ωB97X-D3(BJ) predicts that the reactant complex of the gas-phase ligand exchange Pt(CH3)3Cp + AlCl3 → Pt(CH3)2CpCl + Al(CH3)Cl2 (singlet spin state) has a Pt-C bond length (bond that breaks during the reaction) of 2.03 Å, a Mayer bond index of the Pt-C bond that the reaction cleaves of 0.98, an Al-Cl bond length (bond that breaks during the reaction) of 2.19 Å, a Mayer bond index of the Al-Cl bond that the reaction cleaves of 0.92, a distance between the Pt and Cl atoms that become bonded in the reaction of 2.53 Å and a Mayer bond order of the Pt–Cl bond formed in the reaction of 0.28.